First-principles data

When a two-dimensional crystal of ScInS3 is calculated with GGA-PBE (remark: doubtful), the ionization energy is 5.3 eV. We ran MS2 on a two-dimensional crystal of gallium germanium telluride and found that its ionization energy is 5.2 eV. We ran GGA-PBE on a two-dimensional crystal of ordered MoS0.5Se1.5 (strained -1.5% along both in-plane axes) (remark: doubtful) and found that its ionization energy is 5.6 eV. When a two-dimensional crystal of ordered InSe0.5S0.5 (+2.4% uniaxial strain along the shortest lattice vector) is calculated with HSE06@PBE (remark: doubtful), the ionization energy is 6.6 eV. When a two-dimensional crystal of gallium monosulfide (uniaxial strain ε_yy = +1.5%, y in-plane and ⊥ shortest lattice vector) is calculated with PBE0@PBE, the ionization energy is 7.1 eV. We ran rSCAN on a two-dimensional crystal of H3OCl and found that its ionization energy is 8.4 eV. When a sheet of WSe2 (on the lattice of WS2) is calculated with GGA-PBE, the ionization energy is 4.9 eV. We ran rev-vdW-DF2 on a two-dimensional crystal of ordered SnS0.5Se0.5 (ε = +2.4% along the shortest lattice translation, zero transverse strain) (remark: doubtful) and found that its ionization energy is 4.6 eV. When a two-dimensional crystal of H2ZnO2 (strained +2% along both in-plane axes) is calculated with GGA-PBEsol, the ionization energy is 3.9 eV. When a two-dimensional crystal of indium(II) sulfide (strained +1% along both in-plane axes) is calculated with GGA-PBE, the ionization energy is 5.8 eV. We ran GGA-PBE on a sheet of NbMoS4 and found that its ionization energy is 5.9 eV. We ran LAK on a sheet of GeSe (+1.6% uniaxial strain in its plane, at right angles to a shortest lattice vector) (remark: doubtful) and found that its ionization energy is 6.3 eV.